Computed values

We ran r2SCAN meta-GGA on orthorhombic CsPbBr3 (+0.8% strain applied along the [001] axis) (remark: without LO-TO splitting) and found that its ω_max(Γ) is 147 cm-1.